Compound; Symmetry; System; Functional; Remark; Result
lithium niobium oxide (Li2NbO3); C2/m; electrons; r2SCAN with spin–orbit coupling; The undoped crystal's own electrons and holes change the coefficient by 10 μV/K or more up to 10¹⁸ per cm³ at 600 K and up to 10¹⁹ at 900 K, and the second set's often at heavier doping and lower temperature too. Those values hang on the gap, and on giving electrons and holes the same relaxation time. r2SCAN usually makes a gap too narrow. HSE06 gives these bands a gap of 1.64 eV; "thermoelectric power at 300 K and a carrier density of 1e+18 cm⁻³ -648 μV/K; thermoelectric power at 300 K and a carrier density of 1e+19 cm⁻³ -450 μV/K; thermoelectric power at 300 K and a carrier density of 1e+20 cm⁻³ -257 μV/K; thermoelectric power at 300 K and a carrier density of 1e+21 cm⁻³ -93 μV/K"
In3AsP2; Cc; electrons; HSE06 with spin–orbit coupling; -; "thermoelectric power at 300 K and a carrier density of 1e+18 cm⁻³ -163 μV/K; thermoelectric power at 300 K and a carrier density of 1e+19 cm⁻³ -49 μV/K"
half-Heusler ZrNiGe; F-43m; electrons; HSE06 with spin–orbit coupling; -; "thermoelectric power at 300 K and a carrier density of 1e+18 cm⁻³ -549 μV/K; thermoelectric power at 300 K and a carrier density of 1e+19 cm⁻³ -352 μV/K; thermoelectric power at 300 K and a carrier density of 1e+20 cm⁻³ -165 μV/K; thermoelectric power at 300 K and a carrier density of 1e+21 cm⁻³ -44 μV/K"
BaY2O4; Cmcm; holes; r2SCAN with spin–orbit coupling; -; "thermoelectric power at 300 K and a carrier density of 1e+18 cm⁻³ 756 μV/K; thermoelectric power at 300 K and a carrier density of 1e+19 cm⁻³ 558 μV/K; thermoelectric power at 300 K and a carrier density of 1e+20 cm⁻³ 361 μV/K; thermoelectric power at 300 K and a carrier density of 1e+21 cm⁻³ 178 μV/K"
C6H4CdN4S2; P21/m; electrons; r2SCAN with spin–orbit coupling; The electrons are so heavy that they may hop rather than move in bands, which the calculation assumes; "thermoelectric power at 300 K and a carrier density of 1e+18 cm⁻³ -714 μV/K; thermoelectric power at 300 K and a carrier density of 1e+19 cm⁻³ -516 μV/K; thermoelectric power at 300 K and a carrier density of 1e+20 cm⁻³ -318 μV/K; thermoelectric power at 300 K and a carrier density of 1e+21 cm⁻³ -124 μV/K"
SrCu2SiSe4; I222; electrons; HSE06 with spin–orbit coupling; -; "thermoelectric power at 300 K and a carrier density of 1e+18 cm⁻³ -368 μV/K; thermoelectric power at 300 K and a carrier density of 1e+19 cm⁻³ -181 μV/K; thermoelectric power at 300 K and a carrier density of 1e+20 cm⁻³ -53 μV/K"
barium aluminum silicide (BaAl2Si2); Pnma; electrons; HSE06 with spin–orbit coupling; -; "thermoelectric power at 300 K and a carrier density of 1e+18 cm⁻³ 8 μV/K; thermoelectric power at 300 K and a carrier density of 1e+19 cm⁻³ 4 μV/K; thermoelectric power at 300 K and a carrier density of 1e+20 cm⁻³ -32 μV/K; thermoelectric power at 300 K and a carrier density of 1e+21 cm⁻³ -14 μV/K"
Ga5O8H; P63mc; electrons; HSE06 with spin–orbit coupling; -; "thermoelectric power at 300 K and a carrier density of 1e+18 cm⁻³ -331 μV/K; thermoelectric power at 300 K and a carrier density of 1e+19 cm⁻³ -150 μV/K; thermoelectric power at 300 K and a carrier density of 1e+20 cm⁻³ -40 μV/K"
BaSi6N8; Imm2; holes; r2SCAN with spin–orbit coupling; -; "thermoelectric power at 300 K and a carrier density of 1e+18 cm⁻³ 668 μV/K; thermoelectric power at 300 K and a carrier density of 1e+19 cm⁻³ 470 μV/K; thermoelectric power at 300 K and a carrier density of 1e+20 cm⁻³ 276 μV/K; thermoelectric power at 300 K and a carrier density of 1e+21 cm⁻³ 117 μV/K"
AlGeTe3; P-31m; electrons; r2SCAN with spin–orbit coupling; The undoped crystal's own electrons and holes change the coefficient by 10 μV/K or more up to 10¹⁸ per cm³ at 900 K, and the second set's often at heavier doping and lower temperature too. Those values hang on the gap, and on giving electrons and holes the same relaxation time. r2SCAN usually makes a gap too narrow. HSE06 gives these bands a gap of 1.39 eV; "thermoelectric power at 300 K and a carrier density of 1e+18 cm⁻³ -513 μV/K; thermoelectric power at 300 K and a carrier density of 1e+19 cm⁻³ -322 μV/K; thermoelectric power at 300 K and a carrier density of 1e+20 cm⁻³ -175 μV/K; thermoelectric power at 300 K and a carrier density of 1e+21 cm⁻³ -64 μV/K"
La2MgPtO6; P21/c; electrons; r2SCAN with spin–orbit coupling; -; "thermoelectric power at 300 K and a carrier density of 1e+18 cm⁻³ -667 μV/K; thermoelectric power at 300 K and a carrier density of 1e+19 cm⁻³ -469 μV/K; thermoelectric power at 300 K and a carrier density of 1e+20 cm⁻³ -275 μV/K; thermoelectric power at 300 K and a carrier density of 1e+21 cm⁻³ -107 μV/K"
copper niobium fluoride (CuNbF6); Fm-3m; electrons; HSE06 with spin–orbit coupling; The electrons are so heavy that they may hop rather than move in bands, which the calculation assumes; "thermoelectric power at 300 K and a carrier density of 1e+18 cm⁻³ -826 μV/K; thermoelectric power at 300 K and a carrier density of 1e+19 cm⁻³ -627 μV/K; thermoelectric power at 300 K and a carrier density of 1e+20 cm⁻³ -429 μV/K; thermoelectric power at 300 K and a carrier density of 1e+21 cm⁻³ -233 μV/K"